PBE0-D3(BJ)//ωB97X-D3(BJ) run on ligand redistribution ReF6(g) + SiH2Cl2(g) → ReHF5(g) + SiHCl2F(g) (remark: not checked against measurements; strong spin-orbit coupling is left out) finished: enthalpy barrier at 298 K with respect to the free reactants on the doublet potential energy surface = 74.4 kJ mol⁻¹
PW6B95-D3(BJ)//ωB97X-D3(BJ) run on protolytic elimination of H2 from GeH4 + CH3SH to form GeH3SCH3 in the gas phase (remark: the same calculation in ωB97M-V missed its lab check on activation energies) finished: enthalpy barrier at 298 K with respect to the free reactants on the singlet potential energy surface = 205.2 kJ mol⁻¹
PBE0-D3(BJ)//ωB97X-D3(BJ) run on gas-phase reaction CpRh(C2H4)2 + PH3 → Rh(C2H4)2(PH2) + C5H6 (remark: the same calculation in ωB97M-V missed its lab check on activation energies) finished: enthalpy barrier at 298 K with respect to the free reactants on the singlet potential energy surface = 113.8 kJ mol⁻¹
PW6B95-D3(BJ)//ωB97X-D3(BJ) run on protolysis reaction ZrCl4(g) + CH3C(O)OH(g) → Zr(CH3C(O)O)Cl3(g) + HCl(g) (remark: the same calculation in ωB97M-V missed its lab check on activation energies) finished: enthalpy barrier at 298 K with respect to the free reactants on the singlet potential energy surface = 1.8 kJ mol⁻¹
PBE0-D3(BJ)//ωB97X-D3(BJ) run on protolytic elimination of HCl from Sn(OH)3Cl + H2O to form Sn(OH)4 in the gas phase (remark: the same calculation in ωB97M-V missed its lab check on activation energies; the saddle lies below the separated products) finished: enthalpy barrier at 298 K with respect to the free reactants on the singlet potential energy surface = 29.1 kJ mol⁻¹
ωB97M-V//ωB97X-D3(BJ) run on the gas-phase protolysis AlH(CH3)2 + CH3C(O)OH → Al(CH3C(O)O)(CH3)2 + H2 (remark: this method missed its lab check on activation energies) finished: enthalpy barrier at 298 K with respect to the free reactants on the singlet potential energy surface = -112.8 kJ mol⁻¹
ωB97M-V//ωB97X-D3(BJ) run on homogeneous gas-phase silylation step MoOCl3 + Si2Cl6 → MoO(SiCl3)Cl2 + SiCl4 (remark: not checked against measurements) finished: enthalpy barrier at 298 K with respect to the free reactants on the doublet potential energy surface = 164.9 kJ mol⁻¹
PBE0-D3(BJ)//ωB97X-D3(BJ) run on gas-phase protolysis Sc(Me-amd)3 + H2O2 → Sc(Me-amd)2(OOH) + HMe-amd, HMe-amd: N,N'-dimethylacetamidine, Me-amd: N,N'-dimethylacetamidinate (remark: the same calculation in ωB97M-V missed its lab check on activation energies; the saddle lies below the separated products) finished: enthalpy barrier at 298 K with respect to the free reactants on the singlet potential energy surface = -57.4 kJ mol⁻¹
CCSD(T)//ωB97X-D3(BJ) run on protolytic elimination of HCl from Ti(OH)2Cl2 + H2O to form Ti(OH)3Cl in the gas phase (remark: the same calculation in ωB97M-V missed its lab check on activation energies; its basis overbinds saddles with such heavy atoms, so the barrier is probably too low) finished: enthalpy barrier at 298 K with respect to the free reactants on the singlet potential energy surface = 29.2 kJ mol⁻¹
PW6B95-D3(BJ)//ωB97X-D3(BJ) run on the gas-phase abstraction Al(CH3CH(CH3)O)(CH3)2 + O → Al(CH3CH(CH2)O)(CH3)2 + OH (remark: the same calculation in ωB97M-V missed its lab check on activation energies; the saddle lies below the separated products) finished: activation enthalpy at 298 K relative to the separated reactants on the triplet surface = -145.9 kJ mol⁻¹
CCSD(T)//ωB97X-D3(BJ) run on the gas-phase ligand exchange PtCl2(CO)2 + SiF4 → PtClF(CO)2 + SiClF3 (remark: not checked against measurements; its basis overbinds saddles with such heavy atoms, so the barrier is probably too low) finished: enthalpy barrier at 298 K with respect to the free reactants on the singlet potential energy surface = 145.3 kJ mol⁻¹
PBE0-D3(BJ)//ωB97X-D3(BJ) run on the gas-phase abstraction Ir(Me-amd)(CO)2 + Cl → Ir(CH3NC(CH2)NCH3)(CO)2 + HCl, Me-amd: N,N'-dimethylacetamidinate (remark: the same calculation in ωB97M-V missed its lab check on activation energies; the saddle lies below the separated products) finished: enthalpy barrier at 298 K with respect to the free reactants on the doublet potential energy surface = -46.2 kJ mol⁻¹
r2SCAN-D4//ωB97X-D3(BJ) run on protolytic elimination of CH4 from Si(CH3)4 + CH3CH2OH to form Si(CH3)3(OCH2CH3) in the gas phase (remark: the same calculation in ωB97M-V missed its lab check on activation energies) finished: enthalpy barrier at 298 K with respect to the free reactants on the singlet potential energy surface = 174.7 kJ mol⁻¹
ωB97M-V//ωB97X-D3(BJ) run on the gas-phase oxidative addition RhH(CO)3 + Cl2 → RhHCl2(CO)3 (remark: this method missed its lab check on activation energies; spin-contaminated) finished: enthalpy barrier at 298 K with respect to the free reactants on the singlet potential energy surface = 85.9 kJ mol⁻¹
PW6B95-D3(BJ)//ωB97X-D3(BJ) run on gas-phase protolysis Rh(EtCp)(cod) + HI → Rh(cod)I + EtCpH, EtCpH: 1-ethylcyclopentadiene, cod: 1,5-cyclooctadiene (remark: the same calculation in ωB97M-V missed its lab check on activation energies; the saddle lies below the separated products) finished: enthalpy barrier at 298 K with respect to the free reactants on the singlet potential energy surface = 32.3 kJ mol⁻¹